When AsTeO4Br (space group P-1) is calculated with r2SCAN+rVV10, the enthalpy of formation is -1.05 eV per atom.
We ran r2SCAN+U on CuMnTeO6 (space group Pna21) and found that its enthalpy of formation is -1.26 eV per atom.
When ScGa3N4 (space group P3m1, No. 156) is calculated with r²SCAN, the enthalpy of formation is -1.00 eV per atom.
We ran r²SCAN on Cd2Zn5FeSnS9 (space group Cm, No. 8) and found that its site magnetic moment (max.) is 3.26 Bohr magnetons, its net magnetization is 0.00 T and its min(E_non-FM) − EFM is -113 meV per magnetic atom.
When CuBi3 (space group P-1, No. 2) is calculated with r2SCAN+rVV10, the calculated band gap Eg is 0.00 eV.
When Tl2Nb3Br9 (space group C2/m, No. 12) is calculated with HSEsol, the calculated band gap Eg is 1.52 eV.
When zincite (zinc(II) oxide) is calculated with r2SCAN+rVV10, the total magnetic moment per atom is 0.00 μB per atom. Measurements on ZnO (P63mc) find a saturation moment per atom of 0.0045 μB (298 K, defect-induced, 480 nm sputtered oxygen-tuned film; thicker films diamagnetic, SQUID magnetometry).
We ran HSE06 on CuZnAuS2 (space group R3m, No. 160) and found that its calculated minimum direct band gap is 0.86 eV.
We ran r2SCAN+U on AgCuRhTiO4 (space group Pm) (remark: the magnetic order is undecided) and found that its site magnetic moment (max.) is 0.31 Bohr magnetons, its net magnetization is 0.00 T, its absolute spin polarisation at the Fermi level is 8 % and its min(E_non-FM) − EFM is 0.0 meV per magnetic atom.
We ran HSE06 on Ba2V3(PF6)F18 (space group R32) and found that its volume per atom is 28.6 Å3/atom.
We ran r²SCAN on AuInHfF6 (space group P21/c, No. 14) and found that its total magnetic moment per atom is 0.00 μB per atom.
When MnRuCu3As (space group P4/nmm) is calculated with r²SCAN (remark: the magnetic order is undecided), the total magnetic moment per atom is 0.00 μB per atom.